Calculated properties

* monoclinic Mo$_{6}$C$_{5}$ (No. 12), B$_\text{C}$ center (site 2 of 3), sublattice concentration 1/15: r2SCAN+SOC density of states within about 0.4 eV of the Fermi level 0.551 states/eV per atom
* cubic CaScPt$_{4}$ (No. 216), Sr$_\text{Ca}$ center, sublattice concentration 1/4: DFT (r2SCAN) density of states within about 0.4 eV of the Fermi level 0.627 states/eV per atom
* orthorhombic Ta$_{2}$Cr$_{3}$NbC$_{6}$ (No. 47): DFT (PBEsol) density of states within about 0.4 eV of the Fermi level 0.589 states/eV per atom, spin polarisation near the Fermi level 37.86 %, largest spin moment on one atom 1.958 μB, energy of mixing from Ta5NbC6 and Cr5NbC6 in the Pmmm structure 72.29 meV/atom
* CuS (P42/mmc), Al substituting for Cu, 1 in 16: r2SCAN+rVV10 density of states within about 0.4 eV of the Fermi level 0.383 states/eV per atom
* rhombohedral TiCrC$_{2}$ (No. 166), Fe$_\text{Cr}$ center, sublattice concentration 1/7: rev-vdW-DF2 density of states within about 0.4 eV of the Fermi level 0.554 states/eV per atom, spin polarisation near the Fermi level -2.86 %, net spin moment of the cell 2.692 μB, largest spin moment on one atom 1.387 μB
* trigonal Ti$_{3}$Ta$_{3}$Al$_{2}$C$_{4}$ (No. 164), Ga$_\text{Al}$ center, 16.7% Ga substitution: DFT (PBEsol) density of states within about 0.4 eV of the Fermi level 0.296 states/eV per atom
* TiNbB2 (Amm2), neutral Nb vacancy, 28-atom cell: DFT (PBEsol) density of states within about 0.4 eV of the Fermi level 0.473 states/eV per atom
* tetragonal ZrZn$_{2}$Al (No. 123), Cd$_\text{Al}$ center, 25% Cd substitution: DFT (PBE) density of states within about 0.4 eV of the Fermi level 0.413 states/eV per atom